Simulation summary

r2SCAN+rVV10 predicts that the etch step *Zr + *OH + HF(g) + NH3(g) → *Zr-F + H2O(g) + NH3(g) (HF turning OH into H2O, with NH3 as the proton's relay) on monoclinic ZrO₂(1̄11) hydroxylated with 2.3 terminal and 2.3 bridging OH plus 2.3 H₂O per nm² (1.33 nm² surface cell) (remark: the saddle covers only a later part of the step; charges from the smooth valence density) has a Bader charge of the reacting O atom at the transition state of -1.33 e, a Bader charge of the reacting F atom at the transition state of -0.78 e and a Bader charge of the reacting N atom at the transition state of -1.32 e.

rev-vdW-DF2 gives N₂H₄* → NH₂NH* + H* on Ru(0001) already carrying 9.8 × 10¹⁴ CO/cm² (surface cell area 1.02 nm²) (remark: this method missed its lab check on clean surfaces' barriers) an activation barrier from the adsorbed reactant of 1.15 eV, a reverse activation barrier from the separately adsorbed products of 1.63 eV and an energy of the transition state less that on the clean surface, both relative to the gas of -0.24 eV.

r2SCAN+rVV10 gives ZrS2 (space group P-3m1) (1T polytype, in tension along [0001], other stresses relaxed) a Young's modulus (at small strain) of 36 GPa.

DFT-HSE06 gives substitutional cobalt (CoGe) in diamond-cubic germanium (at the measured lattice, charge -1, spin 1, about C3v symmetry, nucleus: Ge with 4 Ge at 2.44 to 2.45 Å, 6.18 Å from the atom with the most spin, mean of 6 alike) (remark: sensitive to the k-mesh; the isotropic part lacks core polarization) an isotropic ⁷³Ge hyperfine coupling a of -4.22 MHz and an axial ⁷³Ge hyperfine coupling b (A∥ = a + 2b) of -0.20 MHz.

binary-encounter-Bethe (BEB) theory on G0W0 levels//ωB97X-D3(BJ) gives gaseous RuO2F2 (name: difluorodioxoruthenium) (remark: not checked against measurements) a peak total electron-impact ionization cross section of 9.62 Å² and an electron energy at the peak of the ionization cross section of 107 eV.

r2SCAN+rVV10 predicts that the band of the scissor of CH2 bonded to C and Ru (mixed with the antisymmetric deformation of CH3 bonded to C; 2 modes per cell) at the reacting site after the step Ru(dmbd)(CO)3 → Ru(dmbd)(CO)2* + CO (dmbd = 2,3-dimethylbutadiene) on β-Si3N4(0001) with 6.0 NH2 and 6.0 NH per nm² (1.5 nm² cell) (remark: such values missed their lab check in r2SCAN+rVV10; the product may have lower forms) has a harmonic wavenumber of the band's lowest mode of 1483 cm-1 and a harmonic wavenumber of the band's highest mode of 1501 cm-1.

HSE06 (partly with r2SCAN force constants) + T-matrix and Boltzmann transport gives potassium replacing silicon (KSi) in 4H-silicon carbide (4H polytype, quasi-cubic Si site, q = +1, spin moment 2 μ_B, defect density 1e20 cm⁻³, without phonon-carrier scattering) (remark: the same calculation in r2SCAN missed its lab check on dopants that give free carriers; leaves out scattering by the defect's spin or reorientation; from a small supercell, whose images affect the defect strongly) a mean phonon-defect scattering rate from the mass change alone (2 THz) of 0.011 ns⁻¹, a mean phonon-defect scattering rate from the mass change alone (3 THz) of 0.062 ns⁻¹, a mean phonon-defect scattering rate from the mass change alone (4 THz) of 0.22 ns⁻¹, a mean phonon-defect scattering rate from the mass change alone (6 THz) of 1.7 ns⁻¹, a mean phonon-defect scattering rate from the mass change alone (8 THz) of 14 ns⁻¹ and a mean phonon-defect scattering rate from the mass change alone (12 THz) of 17 ns⁻¹.

rev-vdW-DF2//r2SCAN+rVV10 predicts that the reaction HF(g) → F(surface) + 1/2 H2(g) on F-terminated Si(111) (one F per top Si atom) with 6.9 F per nm² additionally adsorbed (1.15 nm² surface cell) (remark: r2SCAN+rVV10 missed its lab check on metals; a rebuilt layer, which a real surface needn't reach) has a mean reaction energy (from zero up to this coverage) of -1.02 eV.

DFT-r2SCAN gives an additional Cl atom in a-W₄N (in one cell, at the highest saddle of the easiest endless path, with nearby atoms W 2.29, W 2.33, W 2.37, N 2.58, W 2.58, W 2.83, W 2.90 Å away) (remark: a learned potential made the glass; no mode is imaginary here, as the unstable one also moves the host) a vibrational frequency of Cl in the fixed host (lowest of three modes) of 121 cm⁻¹, a vibrational frequency of Cl in the fixed host (middle of three modes) of 303 cm⁻¹ and a vibrational frequency of Cl in the fixed host (highest of three modes) of 403 cm⁻¹.

DFT (LDA) predicts that Ba-doped polar orthorhombic ZrO₂ (Pca2₁) with Ba on 6.25% of cation sites and charge-compensating vacancies on 3.12% of O sites (lattice-matched to the polar phase's (001) plane under 0% biaxial strain, own minimum-energy orientation, cation disorder from a single Zr₃₀Ba₂O₆₂ SQS) (remark: not checked against measurements) has a shortest edge of the pseudocubic cell of 5.012 Å, a middle edge of the pseudocubic cell of 5.087 Å and a longest edge of the pseudocubic cell of 5.254 Å.

r2SCAN on HSE06 geometries gives the titanium-vacancy pair (TiMg–VMg) in periclase (magnesium oxide) (charge +1, spin 1/2, about Cs symmetry, nucleus: O with 5 Mg at 2.12 to 2.23 Å, with the most spin) (remark: HSE06, which gave the structure, may spread the hole too far) a quadrupole coupling eQVzz/h of ¹⁷O of -10.8 MHz and a net spin on the atom (in its Voronoi cell) of 0.595 electrons.

RPBE on r2SCAN geometries gives vacancy-mediated migration of rhodium in vanadium aluminum carbide (space group P6₃/mmc) (replacing aluminum, with an aluminum-site vacancy as its partner) (remark: the same calculation in r2SCAN missed its lab check) an activation energy of diffusion at a fixed vacancy concentration of 0.99 eV.